Calculated properties

According to r2SCAN, Ga3Al11 (Immm) has a plasma frequency ω_p of 7.32 eV, a Fermi velocity v_F (rms) of 10.2 ×10⁵ m/s, a λ × ρ_0 of 10.1 ×10⁻¹⁶ Ω m², an ω_p,min of 6.22 eV, a plasma frequency along the direction where it is highest of 8.74 eV and an electrical resistivity times electron mean free path (ρ·λ) for transport along the best axis of 7.55 ×10⁻¹⁶ Ω m².
At the r2SCAN+rVV10 shifted to the HSE06 gap level, BiSe2 (C2/m) shows a theoretical onset energy in excess of the band gap E_g of 0.32 eV, a threshold energy for direct absorption of 10 per micrometer of 2.09 eV, an α_dir(589 nm) of 11 per μm and a photovoltaic efficiency limit of a 0.5 μm film from direct optical transitions of 22.6 %.
At the r2SCAN level, Ca4AlTi3Si4O19F (P-1) shows an effective mass of holes at an angle of 8° to [110] of 5.2 m₀, an effective mass of holes at an angle of 24° to [1−10] of 7.8 m₀ and a m_h* (3° from c) of 25 m₀.
According to r2SCAN, LaPdPtGa2 (P4/nmm) has an average QTAIM atomic volume of La of 21.6 Å3, an average QTAIM atomic volume of Pd of 20.9 Å3, an average QTAIM atomic volume of Pt of 25.8 Å3 and an average QTAIM atomic volume of Ga of 14.8 Å3.
According to r2SCAN, Y3Mg3IrPdCu (P-6) has a volume-normalised absorption cross-section of a small spherical particle in water over 400–700 nm of 20 μm²/μm³ and a volume-normalised absorption cross-section of a small spherical particle in water over 700–1350 nm of 5.5 μm²/μm³.
According to r2SCAN+rVV10, CdI2-type IrTe2 has an imaginary part of the interband dielectric function at 0.5 eV of 30, an imaginary part of the interband dielectric function at 0.75 eV of 25, an imaginary part of the interband dielectric function at 1 eV of 27, an imaginary part of the interband dielectric function at 1.25 eV of 19, an imaginary part of the interband dielectric function at 1.5 eV of 11 and an imaginary part of the interband dielectric function at 2 eV of 12.
According to r2SCAN, Ni4PtSn (P6/mmm) has a CIE L* of 82, a redness (a*) of 1, a b* coordinate in CIELAB colour space of 2 and a CIELAB chroma C* of 2.
According to r2SCAN, YMn4Se8 (R-3m) has a magnetic moment of 1.15 μB per atom.
At the r2SCAN+rVV10 level, RbTlS3 (P21) shows a formation energy per atom of -0.58 eV per atom.
At the r2SCAN+U level, Mn3Cr3Nb2O16 (P1) shows an electron effective mass along [010] of 2.6 m₀ and an effective electron mass at 2° to the a* axis of 10 m₀.
According to r2SCAN, Ag2Au9Zn (P4/mmm) has a mean imaginary part of the interband dielectric function from 800 to 2500 nm of 20.
According to r2SCAN, Rb2Be2Si2O7 (Pnn2) has a second-order elastic constant C44 of 7.6 GPa, a second-order elastic constant C55 of 63.8 GPa and a second-order elastic constant C66 of 8.3 GPa.